First-principles data

According to DFT (r2SCAN), S_N–S_N in w-AlN (in its lowest form at each charge) (remark: not checked against measurements) has a relaxation volume (charge state -1, electron reservoir at the VBM) of 32.1 Å^3, a relaxation volume of the defect with charge -1, electron chemical potential at the CBM of 25.3 Å^3, a rate of change of the formation energy with equibiaxial tensile strain in (001), charge -1, Fermi level at the top of the valence band of -636 meV/%, a strain sensitivity of the defect formation energy under [100] uniaxial tensile stress, signed minimum over orientations (q = -1, Fermi level at VBM) of -242 meV/% and a max. dE_f/dε over orientations (uniaxial stress ∥ [100], tensile ε > 0, q = -1, E_F = E_VBM) of -196 meV/%.
According to hybrid DFT (HSE06), N on O's site next to Ta on Hf's site in monoclinic HfO2 (P21/c) (in its lowest form at each charge) (remark: not checked against measurements) has a defect relaxation volume for q = 0 of -2.4 Å^3, a slope of the defect formation energy versus biaxial strain in the (001) plane (tensile positive) for charge state 0 of 62 meV/% and a strain coefficient of the formation energy for uniaxial stress along [100], tension positive, charge state q = 0 of 16 meV/%.
According to hybrid DFT (HSE06), V_C–S_C in 4H-SiC (P63mc) (in its lowest form at each charge) (remark: not checked against measurements) has a defect relaxation volume for q = 0 of 7.9 Å^3, a slope of the defect formation energy versus biaxial strain in the (001) plane (tensile positive) for charge state 0 of -127 meV/%, a strain derivative of the defect formation energy for uniaxial stress along [100] (tensile strain positive), charge state 0, minimum over defect orientations of -172 meV/% and a maximum ∂E_form/∂ε over orientations, uniaxial tension along [100] with lateral relaxation, charge state 0 of 64 meV/%.